DFT results

At the DFT-r2SCAN level, PdC (Fm-3m) shows a volume of 10.7 Å³ per atom. At the r2SCAN+rVV10 level, monoclinic NiZn3Te5 (Pm) (spin-unpolarized) shows a volume of 26.8 Å³ per atom. At the DFT-r2SCAN level, BaAl2Ge (Amm2) shows a volume of 24.9 Å³ per atom. At the DFT-HSE06 level, tetragonal Tc3Sn3Sr2Ba4O18 (P4/mbm) shows a volume of 13.2 Å³ per atom. At the r2SCAN+rVV10 level, Cr2ZrGeTe6 (Fdd2) shows a volume of 28.0 Å³ per atom. According to r2SCAN+U, monoclinic ZrNiMgO5 (Cc) (spin-unpolarized) has a volume of 10.4 Å³ per atom. At the DFT-r2SCAN level, KBiIrO6 (P312) shows a volume of 16.7 Å³ per atom. According to DFT-r2SCAN, orthorhombic AlPtMn2 (Pnma) has a volume of 14.4 Å³ per atom.